| formula | symmetry | system | theory | relative change in resistivity for a tenfold reduction in the assumed scattering rate [%] | S²σ (paramagnetic, DMFT, T = 600 K) [μW/(cm K²)] | κ_e(600 K) from paramagnetic DMFT [W m-1 K-1] |
|---|---|---|---|---|---|---|
| rhombohedral Cr₂Co₂Rh₂Ga₇ | R-3m | double counting: fixed, bands: r2scan, kelvin: 600 | r²SCAN+DMFT at 600 K with a fixed double counting | 15 | 2.1 | 9.8 |